Calculated properties

Formula  Symmetry  Method  Color coordinate L*  CIE 1976 a* coordinate  CIELAB b*  C* value in CIELAB color space
YbAu3Ga7  No. 167  DFT-r2SCAN  86  0.00  1  1